We ran RPBE on r2SCAN+rVV10 geometries on one V atom on free-standing monolayer 1H-WS2 with two neighbouring S vacancies in the upper face (remark: the same calculation in r2SCAN+rVV10 missed its lab check) and found that its E_sheet + E_free atom − E_sheet+atom at the most stable site is 3.62 eV, its ETS (through-sheet penetration, free atom = 0) is -0.33 eV, its ΔE_min (ref. adatom on pristine sheet) is -2.07 eV and its energy at the top of the pass-through path measured from the adatom state on the pristine monolayer is 1.22 eV.
We ran HSE06+rVV10 on r2SCAN+rVV10 geometries on one Fe atom on free-standing pristine monolayer 1T-PtS2 (remark: the same calculation in r2SCAN+rVV10 missed its lab check) and found that its E_sheet + E_free atom − E_sheet+atom at the most stable site is 2.50 eV and its ETS (through-sheet penetration, free atom = 0) is -0.55 eV.
We ran PBEsol on rescaled r2SCAN geometries on the Al-P complex formed by replacing two Cu atoms with one Al and one P in Cu (copper) in No. 225 (supercell of 108 sites, pair distance 4.40 Å, ideal sites 4.37 Å apart, 2 shared host neighbours) (remark: the same calculation in r2SCAN missed its lab check on indium's pairs in Cu and Ag; may not be converged with the k-mesh) and found that its pair binding energy (positive when binding is favorable) is -0.007 eV.
We ran HSE06+rVV10 on r2SCAN+rVV10 geometries on a lone ruthenium (Ru) atom on free-standing pristine monolayer 1H-WSe2, lattice stretched 6% in both in-plane directions (remark: the same calculation in r2SCAN+rVV10 missed its lab check) and found that its E_sheet + E_free atom − E_sheet+atom at the most stable site is 3.42 eV and its ETS (through-sheet penetration, free atom = 0) is -2.26 eV.
When the complex of substitutional Ti_Al with off-centre F_Al in Al (aluminum) in No. 225 (separated by 2.12 Å, their lattice sites by 2.82 Å, 2 host atoms adjacent to both, 2 Al around F, 108-site supercell) is calculated with r²SCAN (remark: this method missed its lab check on indium's pairs in Cu and Ag; may include binding to the vacancy beside F; the interaction reaches far, so further shells and periodic images may matter), the pair binding energy (positive when binding is favorable) is -0.132 eV.
We ran RPBE on r2SCAN+rVV10 geometries on one Na atom on free-standing graphene with a divacancy rebuilt as three pentagons and three heptagons (remark: the same calculation in r2SCAN+rVV10 missed its lab check) and found that its E_sheet + E_free atom − E_sheet+atom at the most stable site is 1.64 eV, its ETS (through-sheet penetration, free atom = 0) is 7.90 eV, its ΔE_min (ref. adatom on pristine sheet) is -1.20 eV and its energy at the top of the pass-through path measured from the adatom state on the pristine monolayer is 8.34 eV.
When single Sn atom on Se-deficient freestanding monolayer 1H-WSe2, two neighbouring Se atoms removed from the top surface is calculated with RPBE on r2SCAN+rVV10 geometries (remark: the same calculation in r2SCAN+rVV10 missed its lab check), the E_sheet + E_free atom − E_sheet+atom at the most stable site is 2.36 eV, the ETS (through-sheet penetration, free atom = 0) is 2.44 eV, the ΔE_min (ref. adatom on pristine sheet) is -1.90 eV and the energy at the top of the pass-through path measured from the adatom state on the pristine monolayer is 2.90 eV.
We ran RPBE on rescaled r2SCAN geometries on the C-N interstitial pair in CuAl2 (copper dialuminide) in No. 140 (θ-phase supercell with 96 sites, d(C–N) = 4.95 Å, no host neighbors in common, C–Al CN = 4, N–Al CN = 4) (remark: not checked against measurements; may not be converged with the k-mesh) and found that its pair binding energy (positive when binding is favorable) is -0.001 eV.
When one Ni atom on free-standing pristine monolayer 1H-WSe2, at 6% biaxial tension is calculated with r2SCAN+rVV10 (remark: this method missed its lab check), the E_sheet + E_free atom − E_sheet+atom at the most stable site is 3.83 eV, the ETS (through-sheet penetration, free atom = 0) is -3.00 eV, the E_f at the lowest-energy site (μ_Ni = bulk Ni) is 1.02 eV and the transition-state energy for passing through the sheet, relative to bulk Ni is 1.85 eV.
When one Ir atom on free-standing graphene with a divacancy whose 4 rim atoms each carry one H is calculated with r2SCAN+rVV10 (remark: this method missed its lab check; a lower state that displaces an atom of the sheet isn't counted), the E_sheet + E_free atom − E_sheet+atom at the most stable site is 3.97 eV, the E_f at the lowest-energy site (μ_Ir = bulk Ir) is 3.61 eV and the ΔE_min (ref. adatom on pristine sheet) is -2.78 eV.
We ran HSE06+rVV10 on r2SCAN+rVV10 geometries on one molybdenum atom on an unsupported 1H-MoSe2 monolayer with a pair of selenium vacancies stacked directly above one another in the two faces (remark: the same calculation in r2SCAN+rVV10 missed its lab check) and found that its E_sheet + E_free atom − E_sheet+atom at the most stable site is 4.03 eV, its ETS (through-sheet penetration, free atom = 0) is -2.41 eV, its ΔE_min (ref. adatom on pristine sheet) is -3.02 eV and its energy at the top of the pass-through path measured from the adatom state on the pristine monolayer is -1.40 eV.
We ran RPBE on r2SCAN+rVV10 geometries on one Pb atom on free-standing graphene with a trivacancy (remark: the same calculation in r2SCAN+rVV10 missed its lab check) and found that its E_sheet + E_free atom − E_sheet+atom at the most stable site is 3.18 eV, its ETS (through-sheet penetration, free atom = 0) is -0.83 eV, its ΔE_min (ref. adatom on pristine sheet) is -3.21 eV and its energy at the top of the pass-through path measured from the adatom state on the pristine monolayer is -0.86 eV.
When single Sn atom on free-standing graphene with a six-atom vacancy (one ring removed) whose 6 edge atoms are each terminated by one F is calculated with HSE06+rVV10 on r2SCAN+rVV10 geometries (remark: the same calculation in r2SCAN+rVV10 missed its lab check; a lower state that displaces an atom of the sheet isn't counted), the E_sheet + E_free atom − E_sheet+atom at the most stable site is 0.46 eV and the ΔE_min (ref. adatom on pristine sheet) is 0.00 eV.
When a pristine free-standing h-BN monolayer with one Br atom on its surface is calculated with r2SCAN+rVV10 (remark: barely checked against measurements), the BE at the most stable site (vs. gas-phase atom, positive if bound) is 0.52 eV and the energy relative to ½ Br2 (at its deepest site) is 0.63 eV.
When one Rh atom on free-standing monolayer 1T-PtSe2 with one Pt vacancy is calculated with r2SCAN+rVV10 (remark: this method missed its lab check; a much deeper state that heals the lattice may be missing; a lower state that displaces an atom of the sheet isn't counted), the E_sheet + E_free atom − E_sheet+atom at the most stable site is 6.39 eV, the E_f at the lowest-energy site (μ_Rh = bulk Rh) is -0.60 eV and the ΔE_min (ref. adatom on pristine sheet) is -3.45 eV.
We ran HSE06+rVV10 on r2SCAN+rVV10 geometries on single Pt atom on suspended 1H-MoS2 monolayer with a 21.8° 5-7 tilt grain boundary having S-S bonds (remark: the same calculation in r2SCAN+rVV10 missed its lab check) and found that its E_sheet + E_free atom − E_sheet+atom at the most stable site is 6.39 eV, its ETS (through-sheet penetration, free atom = 0) is -4.25 eV, its ΔE_min (ref. adatom on pristine sheet) is -3.50 eV and its energy at the top of the pass-through path measured from the adatom state on the pristine monolayer is -1.37 eV.
We ran RPBE on r2SCAN+rVV10 geometries on Mg single atom on pristine 2D hexagonal bilayer SiO2, free-standing (remark: the same calculation in r2SCAN+rVV10 missed its lab check) and found that its E_sheet + E_free atom − E_sheet+atom at the most stable site is -0.05 eV and its ETS (through-sheet penetration, free atom = 0) is 1.84 eV.
When one bismuth atom on an unsupported GaSe monolayer with one selenium vacancy on the upper side is calculated with RPBE on r2SCAN+rVV10 geometries (remark: the same calculation in r2SCAN+rVV10 missed its lab check; may not be converged), the E_sheet + E_free atom − E_sheet+atom at the most stable site is 1.81 eV, the ETS (through-sheet penetration, free atom = 0) is 1.17 eV, the ΔE_min (ref. adatom on pristine sheet) is -1.89 eV and the energy at the top of the pass-through path measured from the adatom state on the pristine monolayer is 1.09 eV.
We ran RPBE on r2SCAN+rVV10 geometries on one Cs atom on a substrate-free 1T-PtS2 single layer with an isolated S vacancy in the upper atomic plane of S (remark: the same calculation in r2SCAN+rVV10 missed its lab check) and found that its E_sheet + E_free atom − E_sheet+atom at the most stable site is 2.55 eV and its ETS (through-sheet penetration, free atom = 0) is 3.55 eV.
When isolated Au atom on free-standing monolayer 1H-MoS2 with one ring bounded by three vacant S columns is calculated with rev-vdW-DF2 on r2SCAN+rVV10 geometries (remark: the same calculation in r2SCAN+rVV10 missed its lab check), the E_sheet + E_free atom − E_sheet+atom at the most stable site is 4.03 eV, the ETS (through-sheet penetration, free atom = 0) is -2.40 eV, the ΔE_min (ref. adatom on pristine sheet) is -3.13 eV and the energy at the top of the pass-through path measured from the adatom state on the pristine monolayer is -1.50 eV.
When one S atom on free-standing graphene with a six-atom hole (one ring) whose 6 rim atoms are replaced by O is calculated with r2SCAN+rVV10 (remark: barely checked against measurements), the BE at the most stable site (vs. gas-phase atom, positive if bound) is 1.82 eV.
When one Zn atom on free-standing monolayer 1H-MoSe2 with two neighbouring empty Se columns is calculated with rev-vdW-DF2 on r2SCAN+rVV10 geometries (remark: the same calculation in r2SCAN+rVV10 missed its lab check), the E_sheet + E_free atom − E_sheet+atom at the most stable site is 1.31 eV, the ETS (through-sheet penetration, free atom = 0) is -0.74 eV, the ΔE_min (ref. adatom on pristine sheet) is -1.16 eV and the energy at the top of the pass-through path measured from the adatom state on the pristine monolayer is -0.59 eV.
When one Sn adatom on free-standing monolayer 1H-MoS2 with one Mo replaced by Nb is calculated with r2SCAN+rVV10 (remark: this method missed its lab check), the E_sheet + E_free atom − E_sheet+atom at the most stable site is 2.66 eV, the ETS (through-sheet penetration, free atom = 0) is 4.08 eV, the E_f at the lowest-energy site (μ_Sn = bulk Sn) is 0.73 eV, the transition-state energy for passing through the sheet, relative to bulk Sn is 7.47 eV, the ΔE_min (ref. adatom on pristine sheet) is -1.48 eV and the energy at the top of the pass-through path measured from the adatom state on the pristine monolayer is 5.27 eV.
We ran r2SCAN+rVV10 on single nickel adatom on suspended monolayer MoS2 (1H polytype) without defects (remark: this method missed its lab check) and found that its E_sheet + E_free atom − E_sheet+atom at the most stable site is 3.27 eV, its ETS (through-sheet penetration, free atom = 0) is 0.28 eV, its E_f at the lowest-energy site (μ_Ni = bulk Ni) is 1.57 eV and its transition-state energy for passing through the sheet, relative to bulk Ni is 5.12 eV.
When one Sc atom on free-standing graphene with a six-atom hole (one ring) whose 6 rim atoms are replaced by O is calculated with HSE06+rVV10 on r2SCAN+rVV10 geometries (remark: the same calculation in r2SCAN+rVV10 missed its lab check), the E_sheet + E_free atom − E_sheet+atom at the most stable site is 1.61 eV and the ΔE_min (ref. adatom on pristine sheet) is -0.41 eV.
When one Ir atom on a free-standing 1H-WSe2 monolayer with an Se tetravacancy, two adjacent sites vacant in both the top and bottom faces is calculated with rev-vdW-DF2 on r2SCAN+rVV10 geometries (remark: the same calculation in r2SCAN+rVV10 missed its lab check), the E_sheet + E_free atom − E_sheet+atom at the most stable site is 6.57 eV and the ΔE_min (ref. adatom on pristine sheet) is -3.74 eV.
We ran RPBE on r2SCAN+rVV10 geometries on isolated Pd atom on a suspended pristine 1T-HfSe2 monolayer (remark: the same calculation in r2SCAN+rVV10 missed its lab check) and found that its E_sheet + E_free atom − E_sheet+atom at the most stable site is 2.47 eV.
When one Mo atom on free-standing monolayer 1H-MoS2 with Re in place of one Mo is calculated with r2SCAN+rVV10 (remark: this method missed its lab check; a lower state that displaces an atom of the sheet isn't counted), the E_sheet + E_free atom − E_sheet+atom at the most stable site is 2.75 eV, the E_f at the lowest-energy site (μ_Mo = bulk Mo) is 3.24 eV and the ΔE_min (ref. adatom on pristine sheet) is -1.57 eV.
When one Cs atom on free-standing pristine monolayer h-BN is calculated with RPBE on r2SCAN+rVV10 geometries (remark: the same calculation in r2SCAN+rVV10 missed its lab check), the E_sheet + E_free atom − E_sheet+atom at the most stable site is -0.10 eV and the ETS (through-sheet penetration, free atom = 0) is 12.82 eV.
When one Ir atom on a substrate-free 1T-SnS2 single layer with an isolated S vacancy in the upper atomic plane of S is calculated with r2SCAN+rVV10 (remark: this method missed its lab check), the E_sheet + E_free atom − E_sheet+atom at the most stable site is 7.40 eV, the ETS (through-sheet penetration, free atom = 0) is -4.43 eV, the E_f at the lowest-energy site (μ_Ir = bulk Ir) is 0.19 eV, the transition-state energy for passing through the sheet, relative to bulk Ir is 3.16 eV, the ΔE_min (ref. adatom on pristine sheet) is -1.73 eV and the energy at the top of the pass-through path measured from the adatom state on the pristine monolayer is 1.24 eV.
When one Fe adatom on unsupported monolayer graphene bearing a divacancy in the 555-777 configuration is calculated with RPBE on r2SCAN+rVV10 geometries (remark: the same calculation in r2SCAN+rVV10 missed its lab check), the E_sheet + E_free atom − E_sheet+atom at the most stable site is 1.38 eV, the ETS (through-sheet penetration, free atom = 0) is 0.81 eV, the ΔE_min (ref. adatom on pristine sheet) is -1.40 eV and the energy at the top of the pass-through path measured from the adatom state on the pristine monolayer is 0.78 eV.
We ran RPBE on r2SCAN+rVV10 geometries on single Ga atom on unsupported 1H-phase MoS2 monolayer with a Mo vacancy and three of the S atoms bonded to it also missing, cut from the upper face (remark: the same calculation in r2SCAN+rVV10 missed its lab check) and found that its E_sheet + E_free atom − E_sheet+atom at the most stable site is 2.28 eV, its ETS (through-sheet penetration, free atom = 0) is -1.68 eV, its ΔE_min (ref. adatom on pristine sheet) is -1.53 eV and its energy at the top of the pass-through path measured from the adatom state on the pristine monolayer is -0.93 eV.